Simulation summary

| Formula | Space group | Case | Functional | Remark | Result |
|---|---|---|---|---|---|
| tellurium(IV) oxide | Fdd2, no. 43 | Sb incorporated on the Te sublattice (SbTe), under the most favorable growth conditions for the defect | r2SCAN with HSE06 band edges | - | formation energy with Fermi level at valence band top (charge +1) 0.41 eV; formation energy with Fermi level at valence band top (charge 0) 1.31 eV; formation energy with Fermi level at valence band top (charge -1) 2.77 eV |
| MoMgN2 | P63/mmc, no. 194 | N self-interstitial (N_i), under the most favorable growth conditions for the defect | r2SCAN with HSE06 band edges | further charges may be stable | formation energy with Fermi level at valence band top (charge -1) 6.39 eV |
| LiN3 | C2/m | Li vacancy, in equilibrium with the phases into which the crystal would decompose | r2SCAN with HSE06 band edges | - | formation energy with Fermi level at valence band top (charge +1) -1.32 eV; formation energy with Fermi level at valence band top (charge 0) 1.97 eV; formation energy with Fermi level at valence band top (charge -1) 4.20 eV |
| GaZn3AgS5 | P1, no. 1 | Ni incorporated on the Zn sublattice (NiZn), 1a site (0.01, 0.79, 0.41), most favorable growth conditions for the defect | r2SCAN with HSE06 band edges | further charges may be stable | formation energy with Fermi level at valence band top (charge +2) 0.69 eV; formation energy with Fermi level at valence band top (charge +1) 0.06 eV; formation energy with Fermi level at valence band top (charge 0) 0.37 eV; formation energy with Fermi level at valence band top (charge -1) 2.29 eV; formation energy with Fermi level at valence band top (charge -2) 5.50 eV |